First-principles data

With PET-OMat-S (machine-learned potential), we obtain for TiNb3C2N2 (P-6m2) a lowest optical phonon at the zone centre (negative if imaginary) of 94.73 cm⁻¹.

With PET-OMAD-S (machine-learned potential), we obtain for zincblende tin monocarbide a volume of 15.9 Å³/atom.